- tricarbonyl(1,3-cyclohexadiene)ruthenium adsorbed on W(110), with half a layer of O in threefold hollows (2×1), intact molecule, surface coverage 0.88 nm^-2: rev-vdW-DF2 (remark: a bond of the surface opens) shortest bond from adsorbate C to surface W 2.11 Å